formula; symmetry; case; functional; remark; result
Cu3NbO4; I-42m; holes; HSE06+SOC; -; "thermopower S with 1e+18 carriers/cm³ at 900 K 692 μV K⁻¹; thermopower S with 1e+19 carriers/cm³ at 900 K 657 μV K⁻¹; thermopower S with 1e+20 carriers/cm³ at 900 K 461 μV K⁻¹; thermopower S with 1e+21 carriers/cm³ at 900 K 263 μV K⁻¹"
Ca2Ni3O8; C2/m; conduction electrons; r2SCAN+U+SOC; The undoped crystal's own electrons and holes change the coefficient by 10 μV/K or more up to 10¹⁹ per cm³ at 900 K, and the second set's often at heavier doping and lower temperature too. Those values hang on the gap, and on giving electrons and holes the same relaxation time. HSE06 gives these bands a gap of 2.47 eV; "thermopower S with 1e+18 carriers/cm³ at 900 K -454 μV K⁻¹; thermopower S with 1e+19 carriers/cm³ at 900 K -592 μV K⁻¹; thermopower S with 1e+20 carriers/cm³ at 900 K -405 μV K⁻¹; thermopower S with 1e+21 carriers/cm³ at 900 K -208 μV K⁻¹"
SrAu2O4; I41/a; electrons; r2SCAN+SOC; -; "thermopower S with 1e+18 carriers/cm³ at 900 K -766 μV K⁻¹; thermopower S with 1e+19 carriers/cm³ at 900 K -568 μV K⁻¹; thermopower S with 1e+20 carriers/cm³ at 900 K -369 μV K⁻¹; thermopower S with 1e+21 carriers/cm³ at 900 K -171 μV K⁻¹"
CdInPSe; R3m; conduction electrons; HSE06+SOC; -; "thermopower S with 1e+18 carriers/cm³ at 900 K -343 μV K⁻¹; thermopower S with 1e+19 carriers/cm³ at 900 K -164 μV K⁻¹"